| crystal | space group | case | method | volume [Å³ per atom] |
|---|---|---|---|---|
| InGa2Al3As6 | P3m1 | - | DFT-HSE06 | 23.8 |
| ordered Cs1.5Na0.5Mo0.5W0.5O4 | P3m1 | -1% equibiaxial strain in (0001) | DFT-PBEsol | 19.8 |